With DFT-PBE, we obtain for Ce2ZrO6 in P-3m1, no. 164 a theoretical band gap Eg of 1.72 eV.
Calculations on ordered RuGe0.75Si0.25 in R3, no. 146 ((0001) biaxial strain, ε = -1.5%) with DFT-r2SCAN yield an average volume per atom of 13.7 A^3/atom.